Calculated properties

Task: estimate the ωB97M-V/C-PCM//B3LYP-D4 result for neutral Ge–O bond hydrolysis in Ge(OH)3–OGe(OH)3 (GeO2 cluster model) in water (4 further explicit waters, in pure water, associative path) (remark: this method missed its lab check).
Answer: ΔG‡ at 25 °C (maximum rise in G from the reactants or any prior minimum) 59.3 kJ/mol and log10 of the per-bond transition state theory rate in s⁻¹ at 25 °C in pure H2O 2.4

Q: What does DLPNO-CCSD(T)/CBS//B3LYP-D4 plus ωB97M-V/SMD solvation give for Si–Si bond scission by HF2⁻ in water for the silicon model cluster SiH2(SiH3)–SiH3 (no further explicit waters, etchant at 1 mol/L, an alternative to the lowest path found, direct path with no adduct) (remark: this method missed its lab check; with so few waters the barrier may be far off)?
A: The ΔG‡ at 25 °C (maximum rise in G from the reactants or any prior minimum) is 82.7 kJ/mol.

Task: estimate the ωB97M-V/C-PCM//B3LYP-D4 result for the aqueous cleavage of the Y-O bond of Y(OH)2(H2O)-OSi(OH)3 (a cluster model of a silicate of Y) by water (3 further explicit waters, in pure water, hydrolysis) (remark: this method missed its lab check; the metal has fewer neighbors than in many solids, so may react far more easily than its film; the metal may hold too few waters; ωB97M-V's barriers on metals are below measured ones; forms with a further bridge, which can be much lower, were left out).
Answer: ΔG‡ at 25 °C (maximum rise in G from the reactants or any prior minimum) 37.4 kJ/mol and log10 of the per-bond transition state theory rate in s⁻¹ at 25 °C in pure H2O 6.2

Task: estimate the PBE0-D3(BJ)/SMD//B3LYP-D4 result for water-mediated scission of the Si-Si σ bond in SiH3-SiH3 in the aqueous phase (silicon cluster model) (1 further explicit water, in pure water, direct path with no adduct) (remark: this method missed its lab check).
Answer: ΔG‡ at 25 °C (maximum rise in G from the reactants or any prior minimum) 152.2 kJ/mol and log10 of the per-bond transition state theory rate in s⁻¹ at 25 °C in pure H2O -13.9

Q: What does PBE0-D3(BJ)/SMD//B3LYP-D4 give for Si-H bond cleavage in SiH(GeH3)F-H (SiGe cluster model) by aqueous OH⁻ (3 further explicit waters, etchant at 1 mol/L, associative path) (remark: this method missed its lab check; rough, as its top isn't a saddle)?
A: The ΔG‡ at 25 °C (maximum rise in G from the reactants or any prior minimum) is 35.1 kJ/mol and the log10(k_Eyring/s⁻¹) per bond at 25 °C with 1 mol/L etchant is 6.6.

Q: What does r2SCAN-D4/SMD//B3LYP-D4 give for Ge(OH)3–SiH3 + H2O (aqueous Ge–Si cleavage assisted by H3PO4, SiGe cluster model) (3 further explicit waters, etchant at 1 mol/L, direct path with no adduct) (remark: this method missed its lab check; ωB97M-V's barriers for Ge and SiGe are far above those from measured etch rates)?
A: The ΔG‡ at 25 °C (maximum rise in G from the reactants or any prior minimum) is 170.1 kJ/mol and the log10(k_Eyring/s⁻¹) per bond at 25 °C with 1 mol/L etchant is -17.0.

Task: estimate the ωB97M-V/SMD//B3LYP-D4 result for the reaction of H3PO4 with ScF2(H2O)–NHSc(OH)2(H2O) (model compound for ScN) that cleaves the Sc–N linkage in aqueous solution (3 further explicit waters, etchant at 1 mol/L, a path on which the metal first binds the new group) (remark: this method missed its lab check; the metal has fewer neighbors than in many solids, so may react far more easily than its film; the metal may hold too few waters; ωB97M-V's barriers on metals are below measured ones; forms with a further bridge, which can be much lower, were left out).
Answer: overall free-energy barrier ΔG‡ (25 °C, largest climb from the reactants or any earlier minimum, even an off-pathway one) 61.0 kJ/mol and log10(k_Eyring/s⁻¹) per bond at 25 °C with 1 mol/L etchant 2.1

Q: What does PBE0-D3(BJ)/SMD//B3LYP-D4 give for the aqueous cleavage of the Si-O bond of SiF3-OSi(OH)3 (a cluster model of SiO2) by HF2⁻ (6 further explicit waters, etchant at 1 mol/L, associative path) (remark: this method missed its lab check)?
A: The overall free-energy barrier ΔG‡ (25 °C, largest climb from the reactants or any earlier minimum, even an off-pathway one) is 27.1 kJ/mol and the log10(k_Eyring/s⁻¹) per bond at 25 °C with 1 mol/L etchant is 8.0.

Q: What does r2SCAN-D4/SMD//B3LYP-D4 give for the aqueous cleavage of the As-O bond of As(OH)2-OAs(OH)2 (a cluster model of the native oxide of a III-V compound of As) by OH⁻ (3 further explicit waters, etchant at 1 mol/L, associative path) (remark: this method missed its lab check)?
A: The ΔG‡ at 25 °C (maximum rise in G from the reactants or any prior minimum) is 46.2 kJ/mol and the log10(k_Eyring/s⁻¹) per bond at 25 °C with 1 mol/L etchant is 4.7.

Q: What does ωB97M-V/C-PCM//B3LYP-D4 give for neutral In–N bond hydrolysis in In(NH2)2(NH3)–NHIn(NH2)2(NH3) (InN cluster model) in water (3 further explicit waters, in pure water, hydrolysis) (remark: this method missed its lab check; the metal has fewer neighbors than in many solids, so may react far more easily than its film; the metal may hold too few waters; ωB97M-V's barriers on metals are below measured ones; forms with a further bridge, which can be much lower, were left out)?
A: The ΔG‡ at 25 °C (maximum rise in G from the reactants or any prior minimum) is 40.1 kJ/mol and the log10 of the per-bond transition state theory rate in s⁻¹ at 25 °C in pure H2O is 5.8.

Task: estimate the PBE0-D3(BJ)/SMD//B3LYP-D4 result for the aqueous cleavage of the Si-B bond of SiF3-BH3⁻ (a cluster model of boron-doped silicon) by F⁻ (3 further explicit waters, etchant at 1 mol/L, associative path) (remark: this method missed its lab check; continuum solvation is poor at so high a charge).
Answer: ΔG‡ at 25 °C (maximum rise in G from the reactants or any prior minimum) 134.3 kJ/mol and log10(k_Eyring/s⁻¹) per bond at 25 °C with 1 mol/L etchant -10.7

Task: estimate the PBE0-D3(BJ)/SMD//B3LYP-D4 result for the reaction of ZrF3–OZr(OH)3 (model compound for ZrO2) with HF and the H3O⁺ ion that cleaves the Zr–O linkage in water (3 further explicit waters, etchant at 1 mol/L, its parts already together, a path on which the metal first binds the new group) (remark: this method missed its lab check; the metal has fewer neighbors than in many solids, so may react far more easily than its film; the metal may hold too few waters; ωB97M-V's barriers on metals are below measured ones; forms with a further bridge, which can be much lower, were left out).
Answer: ΔG‡ at 25 °C (maximum rise in G from the reactants or any prior minimum) 43.5 kJ/mol and per-bond log10 TST rate (rate in s⁻¹) for 1 M preassociated etchant at T = 25 °C 5.2